Relaxed structures from a DFT study of C substituting for Si at the coincidence interface of C54 TiSi2(001) with Ti-terminated TiN(111)

They can include metastable forms and reference structures, such as a clean host or a free molecule. Learned potentials proposed many of the starting structures, and made any amorphous part.

A slab (CN57Si83Ti118, net moment 9.9 μB), relaxed in r2SCAN with the first 59 atoms held:
259
Lattice="11.873 4.1324 0 2.3153 12.3972 0 0 0 33.44" pbc="T T F"
N 5.993 2.881 12.629
N 10.833 10.036 12.637
N 9.554 12.662 12.638
N 11.152 15.067 12.637
N 1.489 0.721 12.671
N 3.136 3.07 12.661
N 10.489 5.062 12.72
N 7.623 5.269 12.656
N 4.684 5.479 12.679
N 1.853 5.725 12.714
N 12.097 7.457 12.729
N 9.222 7.666 12.7
N 6.315 7.886 12.724
N 3.45 8.088 12.681
N 7.937 10.29 12.687
N 5.061 10.464 12.736
N 2.166 10.709 12.698
N 12.441 12.46 12.67
N 6.671 12.865 12.661
Ti 6.109 4.567 13.722
Ti 10.93 11.698 13.731
Ti 4.564 2.109 13.843
Ti 7.717 6.919 13.849
Ti 9.324 9.356 13.83
Ti 5.141 12.143 13.834
Ti 1.655 2.391 13.873
Ti 8.968 4.285 13.901
Ti 3.227 4.673 13.916
Ti 4.81 7.104 13.888
Ti 1.941 7.447 13.91
Ti 12.232 9.164 13.885
Ti 3.497 9.743 13.884
Ti 8.077 11.992 13.892
Ti 2.341 12.381 13.874
Ti 12.467 14.15 13.855
Ti 9.672 14.332 13.866
Ti 10.572 6.721 13.986
Ti 6.492 9.552 13.988
Si 6.182 6.657 16.047
Si 10.833 9.557 16.049
Si 13.532 13.508 16.039
Si 8.488 13.602 16.032
Si 1.203 1.204 16.094
Si 3.486 2.709 16.054
Si 8.522 5.519 16.061
Si 8.543 10.79 16.062
Si 3.856 11.013 16.078
Si 10.798 15.091 16.07
Ti 6.071 3.892 16.218
Si 3.765 5.577 16.19
Si 1.316 6.602 16.196
Ti 10.915 12.4 16.217
Ti 1.279 3.96 16.28
Ti 10.782 3.991 16.3
Ti 3.899 8.213 16.301
Ti 8.494 8.15 16.286
Ti 6.212 12.269 16.264
Si 6.184 9.599 16.443
Si 10.831 6.714 16.457
Ti 4.488 2.155 6.504
Ti 1.608 2.373 6.51
Ti 8.991 4.333 6.506
Ti 6.106 4.551 6.503
Ti 3.222 4.768 6.507
Ti 10.603 6.722 6.513
Ti 7.722 6.941 6.51
Ti 4.84 7.161 6.512
Ti 1.958 7.377 6.51
Ti 12.215 9.114 6.511
Ti 9.335 9.328 6.511
Ti 6.455 9.549 6.514
Ti 3.575 9.77 6.515
Ti 10.951 11.723 6.502
Ti 8.069 11.939 6.505
Ti 5.189 12.158 6.512
Ti 2.312 12.38 6.511
Ti 12.569 14.12 6.505
Ti 9.687 14.336 6.498
N 2.988 1.43 7.669
N 7.487 3.607 7.662
N 4.603 3.824 7.662
N 1.723 4.041 7.67
N 11.983 5.781 7.675
N 9.105 5.998 7.674
N 6.219 6.217 7.67
N 3.337 6.436 7.67
N 10.717 8.387 7.674
N 7.835 8.604 7.674
N 4.955 8.824 7.676
N 2.077 9.044 7.672
N 12.332 10.782 7.669
N 9.449 10.995 7.666
N 6.569 11.213 7.671
N 3.691 11.435 7.677
N 11.066 13.393 7.661
N 8.183 13.608 7.662
N 12.685 15.788 7.67
Ti 1.488 0.704 8.904
Ti 5.984 2.88 8.884
Ti 3.102 3.097 8.897
Ti 10.485 5.057 8.91
Ti 7.602 5.276 8.893
Ti 4.717 5.491 8.892
Ti 1.841 5.707 8.904
Ti 12.099 7.447 8.909
Ti 9.216 7.665 8.908
Ti 6.334 7.882 8.91
Ti 3.455 8.1 8.91
Ti 10.832 10.054 8.895
Ti 7.947 10.27 8.903
Ti 5.069 10.488 8.909
Ti 2.19 10.711 8.903
Ti 12.447 12.45 8.89
Ti 9.565 12.665 8.885
Ti 6.682 12.879 8.895
Ti 11.184 15.062 8.893
N 4.486 2.151 10.164
N 1.604 2.374 10.187
N 8.989 4.336 10.173
N 6.1 4.553 10.16
N 3.214 4.766 10.177
N 10.604 6.72 10.19
N 7.723 6.94 10.186
N 4.831 7.161 10.185
N 1.955 7.378 10.178
N 12.216 9.111 10.184
N 9.331 9.321 10.183
N 6.448 9.542 10.194
N 3.571 9.765 10.191
N 10.947 11.72 10.165
N 8.058 11.936 10.171
N 5.184 12.153 10.183
N 12.565 14.125 10.172
N 9.678 14.332 10.156
N 14.18 16.515 10.19
Ti 7.493 3.609 11.425
Ti 4.593 3.826 11.432
Ti 6.208 6.224 11.443
Ti 12.336 10.777 11.444
Ti 9.438 10.984 11.431
Ti 11.062 13.396 11.428
Ti 8.186 13.605 11.437
Ti 2.983 1.427 11.451
Ti 1.724 4.044 11.482
Ti 11.985 5.788 11.489
Ti 9.107 5.997 11.475
Ti 3.337 6.426 11.472
Ti 10.722 8.378 11.472
Ti 7.82 8.6 11.484
Ti 4.952 8.828 11.498
Ti 2.057 9.044 11.457
Ti 6.563 11.204 11.478
Ti 3.681 11.435 11.461
Ti 12.684 15.79 11.474
Ti 4.931 1.943 18.238
Ti 12.068 14.344 18.231
Si 7.372 3.348 18.29
Si 2.592 3.353 18.344
Si 4.874 4.69 18.313
Ti 7.314 6.076 18.313
Si 2.539 8.799 18.343
Ti 9.693 10.21 18.304
Si 2.58 11.588 18.332
Si 12.118 11.601 18.307
Si 9.619 12.949 18.284
Si 4.856 12.962 18.314
Si 9.636 4.72 18.381
Ti 2.557 6.074 18.392
Ti 12.089 6.053 18.428
Si 4.996 7.457 18.408
Si 9.684 7.472 18.425
Si 7.316 8.817 18.423
Si 12.006 8.816 18.39
Ti 4.905 10.231 18.414
Si 7.359 11.561 18.361
Si 4.99 3.323 20.445
Si 9.722 11.622 20.439
Si 7.236 12.96 20.444
Si 12.004 12.97 20.43
Ti 9.647 14.343 20.434
Si 12.072 15.72 20.447
Si 0.168 0.519 20.526
Ti 2.575 1.944 20.495
Si 2.534 4.681 20.508
Si 7.269 4.665 20.459
Ti 4.936 6.054 20.507
Ti 9.698 6.066 20.519
Si 7.338 7.444 20.502
Si 2.591 7.474 20.502
Si 12.099 7.479 20.509
Si 4.904 8.805 20.513
Si 9.659 8.847 20.491
Ti 2.55 10.204 20.497
Ti 7.298 10.223 20.522
Ti 12.071 10.228 20.49
Si 4.96 11.632 20.52
Si 10.881 13.692 22.546
Si 6.109 2.611 22.59
Si 1.369 2.659 22.646
Ti 3.771 4.009 22.608
Ti 8.523 4.013 22.587
Si 6.168 5.38 22.628
Si 10.938 5.403 22.641
Si 8.472 6.735 22.6
Si 3.702 6.783 22.626
Ti 6.13 8.136 22.627
Ti 10.868 8.143 22.61
Si 3.782 9.51 22.639
Si 8.516 9.53 22.6
Si 10.827 10.89 22.566
Ti 3.721 12.264 22.642
Ti 8.48 12.278 22.575
Ti 13.217 12.292 22.602
Si 6.118 13.622 22.628
Si 13.191 15.039 22.624
Si 1.42 5.386 22.652
Si 6.051 10.893 22.672
Si 1.336 1.285 24.708
Si 3.823 2.598 24.689
Si 8.541 5.36 24.737
Si 3.82 5.458 24.744
Si 1.304 6.771 24.736
Si 10.84 6.803 24.743
Ti 8.491 8.145 24.707
Si 10.912 9.543 24.723
Si 8.441 10.893 24.718
Ti 10.868 12.283 24.672
Si 8.514 13.623 24.705
Si 10.803 15.051 24.712
Ti 6.07 3.997 24.799
Ti 10.965 4.015 24.822
Si 6.138 6.731 24.759
Ti 3.734 8.133 24.85
Si 6.172 9.522 24.777
Si 3.661 10.809 24.775
Si 13.235 13.691 24.76
Ti 1.461 3.989 24.898
Ti 6.027 12.302 24.894
Si 2.594 1.944 26.701
Ti 5.139 1.934 26.84
Si 7.443 3.438 26.83
Si 4.002 4.222 26.809
Si 9.595 4.611 26.848
Si 9.717 7.592 26.849
Si 12.018 11.587 26.847
Si 3.556 12.101 26.816
Si 9.645 12.85 26.814
Ti 11.858 14.278 26.841
Ti 11.914 6.096 26.862
Ti 7.49 6.182 26.863
Ti 2.555 6.305 26.852
Si 7.341 8.846 26.894
Si 11.931 8.93 26.858
Ti 4.881 9.915 26.893
Ti 9.684 10.225 26.85
Si 7.423 11.483 26.855
Si 5.097 6.92 26.977
Si 2.248 9.106 27.022
C 3.743 8.114 27.173

A slab (N57Si84Ti118, net moment 9.9 μB), relaxed in r2SCAN with the first 59 atoms held:
259
Lattice="11.873 4.1324 0 2.3153 12.3972 0 0 0 33.44" pbc="T T F"
N 5.993 2.881 12.629
N 10.833 10.036 12.637
N 9.554 12.662 12.638
N 11.152 15.067 12.637
N 1.489 0.721 12.671
N 3.136 3.07 12.661
N 10.489 5.062 12.72
N 7.623 5.269 12.656
N 4.684 5.479 12.679
N 1.853 5.725 12.714
N 12.097 7.457 12.729
N 9.222 7.666 12.7
N 6.315 7.886 12.724
N 3.45 8.088 12.681
N 7.937 10.29 12.687
N 5.061 10.464 12.736
N 2.166 10.709 12.698
N 12.441 12.46 12.67
N 6.671 12.865 12.661
Ti 6.109 4.567 13.722
Ti 10.93 11.698 13.731
Ti 4.564 2.109 13.843
Ti 7.717 6.919 13.849
Ti 9.324 9.356 13.83
Ti 5.141 12.143 13.834
Ti 1.655 2.391 13.873
Ti 8.968 4.285 13.901
Ti 3.227 4.673 13.916
Ti 4.81 7.104 13.888
Ti 1.941 7.447 13.91
Ti 12.232 9.164 13.885
Ti 3.497 9.743 13.884
Ti 8.077 11.992 13.892
Ti 2.341 12.381 13.874
Ti 12.467 14.15 13.855
Ti 9.672 14.332 13.866
Ti 10.572 6.721 13.986
Ti 6.492 9.552 13.988
Si 6.182 6.657 16.047
Si 10.833 9.557 16.049
Si 13.532 13.508 16.039
Si 8.488 13.602 16.032
Si 1.203 1.204 16.094
Si 3.486 2.709 16.054
Si 8.522 5.519 16.061
Si 8.543 10.79 16.062
Si 3.856 11.013 16.078
Si 10.798 15.091 16.07
Ti 6.071 3.892 16.218
Si 3.765 5.577 16.19
Si 1.316 6.602 16.196
Ti 10.915 12.4 16.217
Ti 1.279 3.96 16.28
Ti 10.782 3.991 16.3
Ti 3.899 8.213 16.301
Ti 8.494 8.15 16.286
Ti 6.212 12.269 16.264
Si 6.184 9.599 16.443
Si 10.831 6.714 16.457
Ti 4.487 2.155 6.504
Ti 1.608 2.373 6.511
Ti 8.99 4.333 6.507
Ti 6.106 4.551 6.503
Ti 3.222 4.767 6.507
Ti 10.603 6.722 6.513
Ti 7.722 6.941 6.51
Ti 4.84 7.161 6.512
Ti 1.958 7.377 6.51
Ti 12.215 9.114 6.511
Ti 9.335 9.328 6.511
Ti 6.455 9.548 6.514
Ti 3.575 9.77 6.515
Ti 10.95 11.723 6.502
Ti 8.069 11.939 6.505
Ti 5.188 12.158 6.512
Ti 2.312 12.38 6.511
Ti 12.569 14.12 6.505
Ti 9.687 14.336 6.499
N 2.988 1.429 7.669
N 7.487 3.607 7.662
N 4.602 3.824 7.662
N 1.723 4.041 7.671
N 11.983 5.781 7.675
N 9.105 5.998 7.674
N 6.219 6.217 7.67
N 3.337 6.436 7.67
N 10.717 8.386 7.674
N 7.835 8.604 7.674
N 4.955 8.824 7.676
N 2.076 9.044 7.672
N 12.332 10.782 7.669
N 9.449 10.995 7.667
N 6.569 11.213 7.671
N 3.691 11.435 7.677
N 11.066 13.393 7.661
N 8.183 13.608 7.662
N 12.685 15.787 7.67
Ti 1.488 0.704 8.904
Ti 5.984 2.88 8.884
Ti 3.102 3.097 8.897
Ti 10.485 5.057 8.91
Ti 7.602 5.276 8.893
Ti 4.717 5.49 8.892
Ti 1.841 5.707 8.904
Ti 12.099 7.447 8.909
Ti 9.216 7.665 8.908
Ti 6.334 7.882 8.91
Ti 3.455 8.1 8.91
Ti 10.832 10.054 8.895
Ti 7.947 10.27 8.903
Ti 5.069 10.488 8.909
Ti 2.19 10.711 8.903
Ti 12.447 12.45 8.89
Ti 9.564 12.664 8.885
Ti 6.682 12.879 8.895
Ti 11.183 15.062 8.893
N 4.486 2.15 10.164
N 1.604 2.374 10.187
N 8.989 4.336 10.173
N 6.1 4.553 10.16
N 3.214 4.766 10.177
N 10.603 6.72 10.19
N 7.723 6.94 10.186
N 4.831 7.161 10.185
N 1.955 7.378 10.178
N 12.216 9.111 10.184
N 9.33 9.321 10.183
N 6.448 9.542 10.194
N 3.57 9.765 10.191
N 10.947 11.72 10.165
N 8.058 11.936 10.171
N 5.184 12.152 10.183
N 12.565 14.125 10.173
N 9.678 14.332 10.156
N 14.18 16.515 10.19
Ti 7.493 3.609 11.425
Ti 4.593 3.826 11.432
Ti 6.208 6.224 11.443
Ti 12.336 10.777 11.444
Ti 9.438 10.984 11.431
Ti 11.062 13.397 11.429
Ti 8.186 13.605 11.437
Ti 2.983 1.428 11.451
Ti 1.724 4.044 11.482
Ti 11.985 5.788 11.489
Ti 9.107 5.997 11.475
Ti 3.337 6.426 11.472
Ti 10.722 8.378 11.472
Ti 7.82 8.6 11.484
Ti 4.952 8.828 11.498
Ti 2.056 9.044 11.457
Ti 6.563 11.204 11.478
Ti 3.681 11.436 11.461
Ti 12.684 15.79 11.474
Ti 4.932 1.944 18.24
Ti 12.067 14.342 18.226
Si 2.594 3.354 18.343
Si 7.371 3.35 18.291
Si 4.873 4.692 18.316
Ti 7.313 6.078 18.318
Si 2.535 8.793 18.338
Ti 9.691 10.208 18.305
Si 2.576 11.585 18.325
Si 12.115 11.596 18.306
Si 9.618 12.948 18.282
Si 4.857 12.962 18.311
Si 9.638 4.726 18.374
Ti 2.557 6.071 18.395
Ti 12.092 6.056 18.424
Si 4.995 7.458 18.414
Si 9.687 7.476 18.425
Si 7.312 8.816 18.427
Si 12.005 8.814 18.395
Ti 4.901 10.228 18.413
Si 7.355 11.558 18.364
Si 4.989 3.329 20.449
Si 9.721 11.619 20.441
Si 7.235 12.961 20.442
Si 12.004 12.968 20.42
Ti 9.639 14.344 20.433
Si 12.059 15.718 20.43
Si 0.171 0.517 20.504
Ti 2.567 1.945 20.492
Si 2.534 4.675 20.515
Si 7.259 4.667 20.465
Ti 4.936 6.055 20.516
Ti 9.685 6.072 20.514
Si 7.337 7.445 20.516
Si 2.596 7.471 20.499
Si 12.104 7.479 20.514
Si 4.894 8.808 20.522
Si 9.66 8.845 20.499
Ti 2.558 10.198 20.486
Ti 7.301 10.219 20.529
Ti 12.075 10.227 20.492
Si 4.961 11.629 20.514
Si 10.869 13.677 22.534
Si 6.107 2.621 22.611
Ti 3.774 4.008 22.619
Ti 8.526 4.017 22.577
Si 10.932 5.407 22.587
Si 8.472 6.749 22.631
Si 3.721 6.811 22.635
Ti 10.878 8.137 22.617
Ti 6.12 8.155 22.632
Si 8.516 9.507 22.628
Si 10.814 10.868 22.562
Ti 3.704 12.263 22.625
Ti 8.475 12.272 22.574
Ti 13.207 12.27 22.588
Si 6.118 13.625 22.605
Si 13.182 15.017 22.565
Si 1.379 2.636 22.676
Si 1.421 5.39 22.663
Si 6.165 5.388 22.655
Si 3.766 9.529 22.683
Si 6.049 10.897 22.655
Ti 10.859 12.273 24.649
Si 1.316 1.211 24.724
Si 3.84 2.577 24.688
Ti 10.885 3.996 24.689
Si 8.567 5.332 24.734
Si 3.701 5.455 24.699
Si 6.252 6.799 24.705
Si 10.914 6.753 24.728
Si 10.929 9.524 24.731
Si 8.449 10.884 24.716
Si 8.549 13.615 24.708
Si 13.235 13.681 24.69
Si 10.771 15.023 24.695
Si 1.297 6.8 24.764
Ti 8.508 8.151 24.802
Si 6.106 9.554 24.81
Si 3.643 10.91 24.82
Ti 6.085 12.303 24.831
Ti 1.495 4.001 24.918
Ti 6.063 4.016 24.868
Ti 3.748 8.129 24.895
Si 2.588 1.738 26.641
Si 5.08 6.158 26.641
Ti 5.151 1.85 26.839
Si 7.491 3.42 26.847
Si 3.76 4.001 26.834
Si 9.93 7.489 26.824
Ti 9.647 10.124 26.832
Si 7.422 11.448 26.837
Si 9.681 12.758 26.848
Ti 11.901 14.28 26.817
Si 9.713 4.515 26.891
Ti 11.962 5.949 26.888
Ti 2.498 6.233 26.906
Ti 7.597 6.206 26.851
Si 7.046 8.864 26.945
Si 11.955 8.934 26.884
Si 2.271 8.997 26.874
Ti 4.875 10.362 26.908
Si 11.926 11.617 26.883
Si 2.38 11.584 26.98
Si 4.2 8.099 27.736

A slab (CN57Si83Ti118, net moment 9.9 μB), relaxed in r2SCAN with the first 59 atoms held:
259
Lattice="11.873 4.1324 0 2.3153 12.3972 0 0 0 33.44" pbc="T T F"
N 5.993 2.881 12.629
N 10.833 10.036 12.637
N 9.554 12.662 12.638
N 11.152 15.067 12.637
N 1.489 0.721 12.671
N 3.136 3.07 12.661
N 10.489 5.062 12.72
N 7.623 5.269 12.656
N 4.684 5.479 12.679
N 1.853 5.725 12.714
N 12.097 7.457 12.729
N 9.222 7.666 12.7
N 6.315 7.886 12.724
N 3.45 8.088 12.681
N 7.937 10.29 12.687
N 5.061 10.464 12.736
N 2.166 10.709 12.698
N 12.441 12.46 12.67
N 6.671 12.865 12.661
Ti 6.109 4.567 13.722
Ti 10.93 11.698 13.731
Ti 4.564 2.109 13.843
Ti 7.717 6.919 13.849
Ti 9.324 9.356 13.83
Ti 5.141 12.143 13.834
Ti 1.655 2.391 13.873
Ti 8.968 4.285 13.901
Ti 3.227 4.673 13.916
Ti 4.81 7.104 13.888
Ti 1.941 7.447 13.91
Ti 12.232 9.164 13.885
Ti 3.497 9.743 13.884
Ti 8.077 11.992 13.892
Ti 2.341 12.381 13.874
Ti 12.467 14.15 13.855
Ti 9.672 14.332 13.866
Ti 10.572 6.721 13.986
Ti 6.492 9.552 13.988
Si 6.182 6.657 16.047
Si 10.833 9.557 16.049
Si 13.532 13.508 16.039
Si 8.488 13.602 16.032
Si 1.203 1.204 16.094
Si 3.486 2.709 16.054
Si 8.522 5.519 16.061
Si 8.543 10.79 16.062
Si 3.856 11.013 16.078
Si 10.798 15.091 16.07
Ti 6.071 3.892 16.218
Si 3.765 5.577 16.19
Si 1.316 6.602 16.196
Ti 10.915 12.4 16.217
Ti 1.279 3.96 16.28
Ti 10.782 3.991 16.3
Ti 3.899 8.213 16.301
Ti 8.494 8.15 16.286
Ti 6.212 12.269 16.264
Si 6.184 9.599 16.443
Si 10.831 6.714 16.457
Ti 4.488 2.155 6.504
Ti 1.608 2.373 6.511
Ti 8.991 4.333 6.506
Ti 6.106 4.551 6.503
Ti 3.222 4.767 6.507
Ti 10.603 6.722 6.513
Ti 7.722 6.941 6.51
Ti 4.84 7.161 6.512
Ti 1.958 7.377 6.51
Ti 12.215 9.114 6.511
Ti 9.335 9.328 6.511
Ti 6.455 9.549 6.514
Ti 3.575 9.77 6.515
Ti 10.95 11.723 6.502
Ti 8.069 11.939 6.505
Ti 5.189 12.158 6.512
Ti 2.312 12.38 6.511
Ti 12.569 14.12 6.505
Ti 9.687 14.336 6.499
N 2.988 1.429 7.669
N 7.487 3.607 7.662
N 4.602 3.824 7.662
N 1.723 4.041 7.671
N 11.983 5.781 7.675
N 9.105 5.998 7.674
N 6.219 6.217 7.67
N 3.337 6.436 7.67
N 10.717 8.386 7.674
N 7.835 8.604 7.674
N 4.955 8.823 7.676
N 2.077 9.044 7.672
N 12.332 10.782 7.669
N 9.449 10.995 7.667
N 6.569 11.213 7.671
N 3.691 11.435 7.677
N 11.066 13.393 7.661
N 8.183 13.608 7.662
N 12.685 15.787 7.67
Ti 1.488 0.704 8.904
Ti 5.984 2.88 8.884
Ti 3.102 3.097 8.897
Ti 10.485 5.057 8.91
Ti 7.602 5.276 8.893
Ti 4.717 5.49 8.892
Ti 1.841 5.707 8.904
Ti 12.099 7.447 8.909
Ti 9.216 7.665 8.908
Ti 6.334 7.882 8.91
Ti 3.455 8.1 8.91
Ti 10.832 10.054 8.895
Ti 7.947 10.27 8.903
Ti 5.069 10.488 8.909
Ti 2.19 10.711 8.903
Ti 12.447 12.45 8.89
Ti 9.564 12.664 8.885
Ti 6.682 12.879 8.895
Ti 11.183 15.062 8.893
N 4.486 2.15 10.164
N 1.604 2.374 10.187
N 8.989 4.336 10.173
N 6.1 4.553 10.16
N 3.214 4.766 10.177
N 10.604 6.72 10.19
N 7.723 6.94 10.186
N 4.831 7.161 10.185
N 1.955 7.378 10.178
N 12.216 9.111 10.184
N 9.331 9.321 10.183
N 6.448 9.542 10.194
N 3.571 9.766 10.191
N 10.947 11.72 10.165
N 8.058 11.936 10.171
N 5.184 12.152 10.183
N 12.565 14.125 10.173
N 9.678 14.332 10.156
N 14.18 16.515 10.19
Ti 7.493 3.609 11.425
Ti 4.593 3.826 11.432
Ti 6.208 6.224 11.443
Ti 12.336 10.777 11.444
Ti 9.438 10.984 11.431
Ti 11.062 13.396 11.429
Ti 8.186 13.605 11.437
Ti 2.983 1.427 11.451
Ti 1.724 4.044 11.482
Ti 11.985 5.788 11.489
Ti 9.107 5.997 11.475
Ti 3.337 6.426 11.472
Ti 10.722 8.378 11.472
Ti 7.82 8.6 11.484
Ti 4.952 8.828 11.498
Ti 2.056 9.044 11.458
Ti 6.563 11.204 11.478
Ti 3.681 11.436 11.461
Ti 12.684 15.79 11.473
Ti 4.931 1.942 18.24
Ti 12.07 14.342 18.229
Si 7.37 3.341 18.29
Si 2.593 3.353 18.341
Si 4.874 4.687 18.319
Ti 7.313 6.076 18.319
Si 2.536 8.789 18.342
Ti 9.693 10.208 18.309
Si 2.579 11.585 18.322
Si 12.118 11.601 18.304
Si 4.856 12.964 18.304
Si 9.622 12.952 18.291
Si 9.638 4.726 18.381
Ti 2.557 6.071 18.395
Ti 12.093 6.053 18.417
Si 4.994 7.453 18.412
Si 9.687 7.472 18.429
Si 7.313 8.812 18.422
Si 12.008 8.812 18.39
Ti 4.899 10.226 18.408
Si 7.356 11.56 18.363
Si 12.01 12.967 20.426
Ti 9.647 14.346 20.449
Si 12.066 15.714 20.439
Si 0.165 0.522 20.502
Ti 2.576 1.941 20.485
Si 4.994 3.318 20.453
Si 2.533 4.676 20.512
Si 7.275 4.663 20.459
Ti 4.93 6.052 20.515
Ti 9.682 6.07 20.531
Si 2.6 7.469 20.505
Si 7.336 7.45 20.514
Si 12.097 7.472 20.502
Si 4.905 8.808 20.514
Si 9.651 8.841 20.503
Ti 2.557 10.202 20.482
Ti 7.313 10.214 20.518
Ti 12.07 10.226 20.482
Si 4.956 11.638 20.489
Si 9.721 11.621 20.453
Si 7.24 12.961 20.453
Si 10.881 13.667 22.549
Si 1.372 2.641 22.631
Si 6.111 2.614 22.645
Ti 3.774 3.994 22.624
Ti 8.527 4.009 22.581
Si 6.167 5.339 22.605
Si 1.407 5.399 22.628
Si 10.94 5.402 22.608
Ti 6.124 8.146 22.63
Ti 10.873 8.15 22.605
Si 3.769 9.509 22.649
Si 6.057 10.918 22.596
Si 10.824 10.875 22.569
Ti 3.722 12.268 22.614
Ti 8.483 12.275 22.597
Ti 13.221 12.274 22.598
Si 6.146 13.671 22.616
Si 13.191 15.019 22.583
Si 3.724 6.76 22.663
Si 8.468 6.772 22.661
Si 8.511 9.521 22.664
Si 1.4 1.262 24.716
Ti 10.927 4 24.742
Si 3.65 5.369 24.728
Si 8.567 5.354 24.726
Si 6.173 6.67 24.67
Si 10.834 6.78 24.718
Si 10.817 9.545 24.725
Si 6.15 9.642 24.691
Si 3.709 10.86 24.747
Si 8.494 10.874 24.731
Ti 10.862 12.289 24.677
Si 13.307 13.664 24.721
Si 10.829 15.009 24.697
Si 3.789 2.633 24.813
Ti 1.357 4.016 24.82
Ti 6.142 4.037 24.846
Si 1.296 6.799 24.75
Ti 6.096 12.301 24.817
Si 8.557 13.64 24.783
Ti 3.78 8.108 24.868
Ti 8.413 8.14 24.884
Si 4.889 5.824 26.71
Si 5.962 8.118 26.688
Si 7.509 3.177 26.828
Si 9.658 4.686 26.82
Ti 12.048 6.102 26.787
Si 11.812 8.888 26.845
Ti 5.12 10.511 26.832
Ti 12.1 14.391 26.831
Ti 2.364 5.993 26.888
Ti 7.436 6.022 26.877
Si 9.823 7.322 26.915
Si 2.347 8.793 26.869
Ti 9.638 10.29 26.857
Si 2.691 11.555 26.871
Si 12.004 11.683 26.879
Ti 7.241 14.002 26.889
Si 2.322 0.84 26.988
Si 2.865 3.354 26.95
C 6.188 12.271 26.961
Si 9.792 12.952 26.963
Si 7.989 8.489 27.786
